Simulation summary

Compound  Symmetry  Functional  Elastic constant (C11) [GPa]  Elastic constant (C12) [GPa]  Elastic constant (C13) [GPa]  Elastic constant (C33) [GPa]  Elastic constant (C44) [GPa]
Ga₃Pt₂RhSc₃  #189  DFT-r2SCAN  218  111  114  132  58.6